Calculated properties

## Cs$_{11}$Sb$_{3}$O$_{13}$ (P1, #1)
DFT (r2SCAN) results
B$_{0}$: 18 GPa

## Ti$_{10}$O$_{13}$ (C2/m, #12)
DFT (r2SCAN) results
B$_{0}$: 212 GPa

## Ba$_{2}$AuI$_{3}$ (P2$_{1}$/m, #11)
r2SCAN+rVV10 results
B$_{0}$: 27 GPa

## Mg2Hf5O12 (P-1)
DFT (r2SCAN) results
B$_{0}$: 181 GPa